Calculations on YZnF5 in C2/c, no. 15 with r2SCAN yield a magnetic moment per atom of 0.00 μ_B/atom. With r2SCAN, we obtain for SrCuAs in P63/mmc, no. 194 a magnetic moment per atom of 0.00 μ_B/atom. With r2SCAN+rVV10, we obtain for CaHgCdF6 in P-6 a magnetic moment per atom of 0.00 μ_B/atom. With r2SCAN, we obtain for Re3TcC2 in Pmc21, no. 26 a magnetic moment per atom of 0.00 μ_B/atom. Calculations on CoGa2Al2 in P4mm, no. 99 with r2SCAN yield a magnetic moment per atom of 0.00 μ_B/atom. Calculations on K2NiF4-type Sr2CoO4 with r2SCAN (remark: the magnetic order is undecided) yield a magnetic moment per atom of 0.29 μ_B/atom. Calculations on CoIrP in F-43m, no. 216 with r2SCAN yield a magnetic moment per atom of 0.00 μ_B/atom. Calculations on Ti4Ru2RhPb2 in I4/mmm with r2SCAN yield a magnetic moment per atom of 0.15 μ_B/atom. With r2SCAN, we obtain for Lu2OF4 in Pmc21, no. 26 a magnetic moment per atom of 0.00 μ_B/atom. With r2SCAN, we obtain for Sr15B4N14 in P4, no. 75 a magnetic moment per atom of 0.00 μ_B/atom. Calculations on MoRh2Pt6 in P-31m, no. 162 with r2SCAN yield a magnetic moment per atom of 0.00 μ_B/atom. Calculations on Li12Ge2S5 in R-3m, no. 166 with r2SCANh yield a magnetic moment per atom of 0.00 μ_B/atom. Calculations on AcRh2Sn in Cmcm, no. 63 with r2SCAN yield a magnetic moment per atom of 0.00 μ_B/atom. With revTPSS, we obtain for NiAu8 in I4/mmm a magnetic moment per atom of 0.00 μ_B/atom. With r2SCAN+rVV10, we obtain for CaPtMoO6 in P312, no. 149 a magnetic moment per atom of 0.00 μ_B/atom. With r2SCAN+rVV10, we obtain for Li2CdSe2 in Pmn21, no. 31 a magnetic moment per atom of 0.00 μ_B/atom. Calculations on CsZr4Te2 in Cmcm, no. 63 with rev-vdW-DF2 yield a magnetic moment per atom of 0.00 μ_B/atom. With r2SCAN, we obtain for HfTi2N3 in P-3m1, no. 164 a magnetic moment per atom of 0.00 μ_B/atom. Calculations on BaMg2Si2O7 in C2/c with r2SCAN yield a magnetic moment per atom of 0.00 μ_B/atom. With r2SCAN+rVV10, we obtain for Zn3Be6SeS8 in Imm2, no. 44 a magnetic moment per atom of 0.00 μ_B/atom. With r2SCAN+U, we obtain for FeHf(BO3)2 in P-1, no. 2 (remark: the magnetic order is undecided) a magnetic moment per atom of 0.00 μ_B/atom. Calculations on Ga2S3 in Cmc21, no. 36 with r2SCAN yield a magnetic moment per atom of 0.00 μ_B/atom. Calculations on Zr5MnAl3 in P63/mcm, no. 193 with r2SCAN yield a magnetic moment per atom of 0.00 μ_B/atom. Calculations on RhAuZn in Pmma with r2SCAN yield a magnetic moment per atom of 0.00 μ_B/atom.